{"formula": "orthorhombic ZrSrSi₂O₇", "sg": "No. 63", "xc": "r²SCAN+D3(BJ)", "static k value": 9.6}
{"formula": "orthorhombic BiSbIn₂O₆", "sg": "No. 31", "xc": "DFT-PBEsol", "static k value": 52.2}
{"formula": "CdIn2Se2Te2", "sg": "C2", "xc": "DFT-PBEsol", "remark": "doubtful", "static k value": 12.8}
{"formula": "CsRb2ReO4", "sg": "I-4", "case": "+2.4% biaxial strain in the (001) plane", "xc": "DFT-PBEsol", "static k value": 10.3}
{"formula": "Mg3V2O8", "sg": "Cmce", "case": "+0.5% biaxial strain in the (100) plane", "xc": "DFT (r2SCAN)", "static k value": 9.1, "measured": "unstrained Mg3V2O8 (orthorhombic, Cmce): static permittivity = 9.1 (ceramic, microwave frequency, sintered at 1050 C)"}
{"formula": "monoclinic BiYNa₂O₄", "sg": "No. 10", "case": "under 5 GPa pressure", "xc": "DFT-PBEsol", "remark": "doubtful: two programs disagree under PBEsol", "static k value": 27.6}
{"formula": "tetragonal GaCs₂Cl₅", "sg": "No. 107", "xc": "r²SCAN+D3(BJ)-ATM", "static k value": 4.9}
{"formula": "Au2N2C2SO", "sg": "Pm", "xc": "r²SCAN+D3(BJ)", "static k value": 5.1}
{"formula": "BeCd2ZnS4", "sg": "R3m", "case": "+1.2% uniaxial strain along [11-20]", "xc": "DFT-PBEsol", "static k value": 9.7}
{"formula": "orthorhombic InScN₂", "sg": "No. 38", "xc": "DFT-PBEsol", "remark": "doubtful", "static k value": 51.8}
{"formula": "Ba4Sn3GeO12", "sg": "P1", "xc": "DFT-PBEsol", "static k value": 12.3}
{"formula": "monoclinic CdZnMg₂Se₄", "sg": "No. 8", "case": "+3% biaxial strain parallel to (010), zero out-of-plane strain", "xc": "DFT-PBEsol", "remark": "doubtful", "static k value": 9.6}